First-principles data

With DFT-r2SCAN, we obtain for Sn₄Ni₃ (C2/m, monoclinic) a single-crystal elastic constant C46 of 9.9 GPa.
Calculations on Nb2VRh9 (P4/mmm) with DFT-r2SCAN yield an absorption cross section per unit volume of a small sphere in water from 400 to 700 nm of 6.3 μm²/μm³ and an absorption cross section per unit volume of a small sphere in water from 700 to 1350 nm of 2.3 μm²/μm³.
Calculations on InZnPt₂Ba (I4̄m2, tetragonal) with DFT-r2SCAN yield a single-crystal elastic constant C11 of 106 GPa, a single-crystal elastic constant C12 of 60.6 GPa, a single-crystal elastic constant C13 of 79.5 GPa, a single-crystal elastic constant C33 of 129 GPa, a single-crystal elastic constant C44 of 27.7 GPa and a single-crystal elastic constant C66 of 15.6 GPa.
With r2SCAN+rVV10, we obtain for ZnNiCaBa (R3m, rhombohedral) a ρλ figure of merit along the worst transport axis of 32.5 ×10⁻¹⁶ Ω m².